Simulation summary

Formula; Space group; Case; Theory; Remark; Result
orthorhombic TaV2Si6; #21; (001) slab, 19.2 Å thick; DFT-PBEsol; -; work function 4.36 eV
orthorhombic ZrGeSSe3; #36; ultrathin sheet, 2-layer; r²SCAN+D3(BJ); -; cleavage energy 0.40 J/m2
orthorhombic Nb13Pd3; #38; -; TM; -; density of states within about 0.4 eV of the Fermi level 0.911 states/eV per atom
tetragonal Hf2RhAu3; #99; neutral V_Rh defect, cell size N_atoms = 24; DFT (LDA); -; density of states within about 0.4 eV of the Fermi level 0.419 states/eV per atom
tetragonal Ca2CuN2; #139; neutral Ca_i defect, cell size N_atoms = 25; DFT-PBEsol; doubtful: the average over energy may be far from the value at the Fermi level itself, and can even change the other way; density of states within about 0.4 eV of the Fermi level 0.549 states/eV per atom
tetragonal Ge3Si5; #115; neutral V_Si defect (next to 2 Ge and 2 Si), 32-site supercell, μ_Ge at the Ge-rich limit; DFT-HSE06; doubtful: it includes the strain energy of another functional's geometry; formation energy 3.57 eV
Zr4CuNi; I422; -; DFT-r2SCAN; -; theoretical band gap 0.00 eV
tetragonal TaMoIr2; #123; neutral V_Ta defect, cell size N_atoms = 32; DFT (LDA); -; density of states within about 0.4 eV of the Fermi level 0.879 states/eV per atom
Pu4SeS3; Pm-3m; neutral S vacancy, 32-atom cell; DFT-PBEsol; -; "mean outward shift of the defect site's first shell of neighbours 0.038 Å; largest shift of a host atom 0.042 Å"
Tl4InI5; Immm; (010) surface, 10.3 Å film; r²SCAN+rVV10; -; surface energy 0.18 J/m2
TlHgGaF6; P312; -; HISS; -; "theoretical widest gap near the Fermi level 4.868 eV; theoretical gap between filled and empty levels 4.868 eV; shear modulus (Hill average) 9.64 GPa; Young's modulus (Hill average) 26.29 GPa; elastic constant C11 69.55 GPa; elastic constant C12 51.73 GPa"
CrSeBr; -; sheet; DFT-HSE06; -; "theoretical widest gap near the Fermi level 1.177 eV; theoretical gap between filled and empty levels 1.177 eV; largest spin moment on one atom 3.109 μB"
monoclinic Ge4Sn2STe5; #8; -; DFT (LDA); doubtful: the cells may differ in a second way, such as a distortion that only some of them made, so their differences needn't come from the stated change; theoretical band gap 0.34 eV
monoclinic HgIrCl6; #5; -; vdW-DF-cx; doubtful; volume 24.7 Å³/atom
orthorhombic TlCuHfS3; #63; Ta_Hf defect, site fraction 1/6; SevenNet-l3i5 (machine-learned potential); -; substitution energy 1.92 eV
monoclinic Ta5Pt; #12; (100) slab, 19.3 Å thick; DFT-HSE06; -; density of states within about 0.2 eV of the Fermi level 0.594 states/eV per atom
orthorhombic Sc4AsSb3; #65; Bi_As defect, site fraction 1/4; DFT-PBEsol; -; density of states within about 0.4 eV of the Fermi level 0.220 states/eV per atom
tetragonal Hf4CoZn; #123; -; DFT-PBEsol; -; bulk modulus 131 GPa
trigonal GaBN2; #156; (11-20) slab, 5.7 Å thick; SevenNet-0 (machine-learned potential); -; surface energy -0.12 J/m2
rhombohedral Ca2Mg2Cu; #166; (11-20) slab, 10.4 Å thick; DFT-HSE06; -; density of states within about 0.2 eV of the Fermi level 0.615 states/eV per atom
rhombohedral Mg2HfTiO6; #146; -; N12; -; hole mass (harmonic mean over directions) 2.098 m_e
monoclinic GaAl5As3Sb3; #6; neutral Sb_Ga defect, cell size N_atoms = 48; GW (G0W0 from r²SCAN); -; "theoretical widest gap near the Fermi level 0.495 eV; theoretical gap between filled and empty levels 0.312 eV"
monoclinic Ag2CuAl; #10; neutral C_i defect, relative to the pure elements, supercell of 32 atoms; r²SCAN+SOC; doubtful: it includes the strain energy of another functional's geometry; formation energy 2.37 eV
LiAgAl2S4; I-4; neutral Al vacancy (site 2 of 2), 32-atom cell; DFT-r2SCAN; -; "mean outward shift of the defect site's first shell of neighbours -0.007 Å; largest shift of a host atom 0.255 Å"
β-cobaltous sulfate; -; neutral V_S defect, cell size N_atoms = 48; revPBE0; "not the ground state; doubtful"; "theoretical widest gap near the Fermi level 2.026 eV; theoretical gap between filled and empty levels 2.026 eV; net spin moment of the cell 24 μB; largest spin moment on one atom 2.769 μB"
tetragonal Hf4VN4; #87; (100) slab, 6.9 Å thick; DFT-r2SCAN; -; surface energy 2.09 J/m2
HfZrVS6; -; ultrathin sheet; DFT-HSE06; -; "theoretical widest gap near the Fermi level 0.901 eV; theoretical gap between filled and empty levels 0.901 eV; largest spin moment on one atom 1.012 μB"
trigonal CoAuCuSn3; #164; (10-10) slab, 3.5 Å thick; DFT (LDA); -; density of states within about 0.2 eV of the Fermi level 0.875 states/eV per atom
D019 Mn3Ga; -; W_Ga defect, site fraction 1/6; DFT-HSE06; "not the ground state; doubtful"; "density of states within about 0.4 eV of the Fermi level 0.414 states/eV per atom; spin polarisation near the Fermi level -31.95 %; net spin moment of the cell 69.46 μB; largest spin moment on one atom 4.095 μB"
orthorhombic Nb5Te; #65; -; DFT-HSE06; -; density of states within about 0.4 eV of the Fermi level 0.545 states/eV per atom
tetragonal Ni6Sb; #123; neutral V_Ni defect (site 2 of 3), 28-site supercell, μ_Sb at the Sb-rich limit; MACE-MPA-0 (machine-learned potential); -; formation energy 1.63 eV
Ti2CoNi; Amm2; -; r²SCAN+rVV10; doubtful: the cell and its end members may not have kept one structure; energy of mixing from TiCo and TiNi in the Cmcm structure 15.53 meV/atom